Computed values

| crystal | system | theory | remark | result |
|---|---|---|---|---|
| clean Ru(0001) | surface Ru atom (bonded to 9 Ru, and to N of the adsorbate; level with the adsorbate-free surface's top heavy atom) beside intact adsorbed pyridine, coverage 0.99 per nm² | PBEsol ΔSCF on r2SCAN+rVV10 geometries | its lab check passed, but had no case like this | binding energy Eb of the ruthenium 3d5/2 level with respect to the Fermi energy after calibration to one experimental line 279.89 eV; Ru 3d5/2 BE shift from the substrate signal -0.11 eV |
| clean RuAl(110) slab | surface Ru atom (bonded to 6 Al and 4 Ru, and to I of the adsorbate; 0.1 Å above the adsorbate-free surface's top heavy atom; one of 2 alike) beside reacted HI (split into I (on Ru) and H (on Ru)), coverage 1.00 per nm² | r2SCAN ΔSCF on r2SCAN+rVV10 geometries | its lab check passed, but had no case like this; its calibration, in a metal, may not carry over; other products may be lower | binding energy Eb of the ruthenium 3d5/2 level with respect to the Fermi energy after calibration to one experimental line 278.70 eV |